Computed values

At the r2SCAN+rVV10 level, Cs2RbTl3I6 in C2/m shows a theoretical min. direct gap (incl. SOC) of 3.03 eV.
At the DFT-r2SCAN level, FeRu₃Si₂ in P4/mmm shows a net magnetic moment μ of 0.0 Bohr magnetons per atom.
At the DFT-r2SCAN level, Sr3Ni7B2 in R-3m shows an unscreened free-carrier plasma energy ħω_p of 2.05 eV, a minimum unscreened plasma energy over polarizations of 1.75 eV, a lowest plasmon energy ħω_pl of 10.78 eV, a −ε′/ε″ (633 nm) of 0.25, a total solar absorptance of an opaque surface of 43 % and a T_vis of a 10 nm film of 32 %.
At the DFT-r2SCAN level, CuAuNb₂S₄ in P3̄m1 shows a mean Bader basin volume V_Bader of Cu of 18.0 Å3, a mean Bader basin volume V_Bader of Au of 23.4 Å3, a mean Bader basin volume V_Bader of Nb of 13.2 Å3 and a mean Bader basin volume V_Bader of S of 19.8 Å3.
At the r2SCAN+rVV10 level, La₈Bi₃As₃ in C2 shows a distance between the nearest lanthanum and arsenic atoms of 2.99 Å and a distance between the nearest lanthanum and bismuth atoms of 3.23 Å.
At the r2SCAN+rVV10 level, AgBi₂Cl₈ in P1̄ shows a density of states effective mass of holes of 12 m0, an effective density of states in the valence band at 300 K of 1e+21 cm^-3 and an energy offset ΔE to the next same-spin valence band of 0.37 eV.
According to r2SCAN+rVV10, La₈As₃P₄ in C2/m has a product of resistivity and electron mean free path along the least favourable axis of 40.8 ×10⁻¹⁶ Ω m².
At the DFT-r2SCAN level, Sc4BiSb2Se in P2/m shows an E_f of -1.2 eV/atom.
At the DFT-r2SCAN level, Ta₂Ga₃ in C2/m (remark: metallic, and in good metals electrons carry most of the heat) shows a bulk/shear modulus ratio of 1.83, a longitudinal sound velocity vL of 4.72 km/s, a S-wave velocity VS of 2.66 km/s, an average elastic wave velocity vm of 2.96 km/s, a Debye characteristic temperature of 347 K and a theoretical minimum κL of 0.87 W/m·K.
At the r2SCAN+U level, Mn₅Cr₃O₁₆ in Cm shows a Curie point temperature of 136 K, a magnetic transition temperature (MFA) of 249 K, a paramagnetic Curie temperature θp of 179 K, an energy width of the spin-wave spectrum of 108 meV, a spin-wave stiffness constant D of 43 meV Å² and an exchange stiffness parameter of 1.5 pJ/m.
At the DFT-r2SCAN level, Li₂Cu₂NpS₄ in C2/m shows an effective mass of electrons of 3.00 m0.
According to r2SCAN+rVV10, 119Sn Mössbauer spectroscopy of Cs₂SnPo₃ in C2/m has a chemical isomer shift of tin relative to SnO₂ or CaSnO₃ of 1.95 mm/s, a Sn quadrupole splitting of 0.92 mm/s, an electric field gradient Vzz at Sn of -10.3 ×10²¹ V/m² and a ηQ(Sn) of 0.69.
At the DFT-HSE06 level, SrReCl₆ in R3̄ shows a theoretical minimum direct band gap of 2.95 eV.
At the DFT-r2SCAN level, Ti3VCo2 in P4/mmm shows an average volume per atom of 14 Å3/atom.
According to DFT-r2SCAN, Ba₂Zn₄SnSi₃ in P4̄m2 has a C_abs/V of a small sphere in water (400–700 nm) of 10 μm²/μm³ and a C_abs/V of a small sphere in water (700–1350 nm) of 6.7 μm²/μm³.
At the DFT-r2SCAN level, MoN₂ (molybdenum dinitride) in P6̄m2 shows an effective mass of electrons of 0.64 m0.
At the DFT-r2SCAN level, Sc₂NS in P6₃/mmc shows a distance between the nearest scandium and nitrogen atoms of 2.27 Å and a distance between the nearest scandium and sulfur atoms of 2.61 Å.
At the DFT-r2SCAN level, ScNiCu₂ in I4/mmm shows a minimum Cu–Cu interatomic distance of 2.57 Å and a distance between the nearest scandium and nickel atoms of 2.57 Å.
According to r2SCAN+U, CrVO₃ in R3̄ has a Néel temperature of 143 K, a magnetic transition temperature (MFA) of 216 K, a paramagnetic Curie temperature θp of -48 K, an energy width of the spin-wave spectrum of 58 meV, a maximum spin-wave velocity of 7.1 km/s and a smallest spin wave velocity of 4.4 km/s. Experimentally, CrVO3 (phase not stated) has a Néel temperature of 163 K (approximate).
At the DFT-r2SCAN level, Y₄MgRu₂Ag in R3̄m shows a real part of the dielectric function at 633 nm of 0.04 and an imaginary part of the dielectric function at 633 nm of 15.
At the DFT-r2SCAN level, KVO(SO4)2 in P212121 shows a hole effective mass along the a axis of 8.9 m0, a hole effective mass along [001] of 11 m0 and a mh* along b of 23 m0.
At the DFT-r2SCAN level, CrPd₄PtP in P4/mmm shows an electronic density of states at the Fermi level N(EF) of 0.43 per eV per atom.
According to r2SCAN with spin–orbit coupling, Rb₂ZnSiTe₄ in I4̄2m has a band gap Eg including spin-orbit coupling (r2SCAN) of 1.11 eV.
According to DFT-r2SCAN, Ba2YPoO6 in R-3 has a total spin magnetization with SOC of 0.70 μB per formula unit.
According to DFT-r2SCAN, Sc₁₂FeIn₃ in Cmmm has a Sc 3d partial density of states at the Fermi level per eV per Sc atom of 0.71, a Fe 3d partial density of states at the Fermi level per eV per Fe atom of 0.59, an In 5s partial density of states at the Fermi level per eV per In atom of 0.007 and an In 5p partial density of states at the Fermi level per eV per In atom of 0.20.
According to DFT-r2SCAN, La₁₀In₃Te₃ in P6̄2m has a total spin magnetization with SOC of 1.94 μB per formula unit.
According to r2SCAN+rVV10, Tl₂HgNpCl₈ in P2/m has a magnitude of the spin contribution to the neptunium magnetic moment in the presence of SOC of 2.73 Bohr magnetons and a total spin magnetization with SOC of 2.87 μB per formula unit.
At the r2SCAN+rVV10 level, SrPtBr₆ in C2/c shows an E_f of -1.1 eV/atom.
According to DFT-r2SCAN, LaMgZn₂Ge₂ in P3̄m1 has a mean Bader basin volume V_Bader of La of 23.5 Å3, a mean Bader basin volume V_Bader of Mg of 6.3 Å3, a mean Bader basin volume V_Bader of Zn of 18.0 Å3 and a mean Bader basin volume V_Bader of Ge of 26.7 Å3.
According to DFT-r2SCAN, Sr₂Cu₄Ga₃Al in P4̄m2 has an electronic density of states at the Fermi level N(EF) of 0.48 per eV per atom.
At the DFT-r2SCAN level, CrTh₃N₆ in Cmc2₁ shows a hole effective mass along [001] of 0.81 m0, a mh* along b of 4.0 m0 and a hole effective mass along the a axis of 9.2 m0.
According to DFT-r2SCAN, Sc2NiIr in Fm-3m (remark: metallic, and in good metals electrons carry most of the heat) has a bulk/shear modulus ratio of 2.76, a longitudinal sound velocity vL of 4.99 km/s, a S-wave velocity VS of 2.46 km/s, an average elastic wave velocity vm of 2.77 km/s, a Debye characteristic temperature of 326 K and a theoretical minimum κL of 0.86 W/m·K.